Computed values

1. attack of HF(aq) that breaks the Si–N bond of Si(NH2)2(OH)-NHSiH3 (a cluster representing silicon nitride), no further explicit waters, etchant at 1 mol/L, associative path: ωB97M-V/C-PCM//B3LYP-D4 (remark: this method missed its lab check) reactant-complex free energy at 25 °C, referenced to the free reactants -0.5 kJ/mol, relative Gibbs energy of TS1 (Si-F formation, 25 °C, separated reactants taken as zero) 16.7 kJ/mol, ΔG of the first intermediate (adduct) vs. separated reactants at 25 °C -68.8 kJ/mol, G(TS2) − G(separated reactants) for H transfer at 25 °C 54.1 kJ/mol, relative Gibbs energy of the adduct INT2 (25 °C, separated reactants as zero) 10.4 kJ/mol, G_rel of the 3rd TS (Si-N bond-breaking step, T = 25 °C, zero at isolated reactants) 16.5 kJ/mol
2. SiH2(NEt2)2 adsorbed on bare wurtzite ZnO(10-10), coverage 0.54 per nm², intact: r2SCAN+rVV10 (remark: not checked against measurements; partly dissociated, with a bond stretched by over 18%) adsorption energy (negative if bound) -3.05 eV